Computed values

According to rev-vdW-DF2, the reaction TaHCp2(NH)* → TaHCp2* + NH* on N-terminated ε-TaN(10-11) has a Ta–N distance in the transition state, breaking bond of 2.79 angstrom, a ν‡ (magnitude of the imaginary frequency, fixed slab) of 75 1/cm, a net QTAIM charge on the adsorbate in the transition state of -1.23 e and a change in forward activation energy on including zero-point energy of -0.04 eV.